[RPBE ΔSCF on r2SCAN+rVV10 geometries] clean Co(0001), surface Co atom (bonded to 2 H and 9 Co; 0.1 Å above the adsorbate-free surface's top heavy atom) beside the adsorbed product of the step H2 → H* + H* (H2 dissociates at a bond to H), θ = 1.19 nm⁻² (remark: its calibration, in a metal, may not carry over; the product may have lower forms; about the mean of a spin-split line): core-level Co 2p3/2 binding energy (from the Fermi level, calibrated to one measured line) = 778.14 eV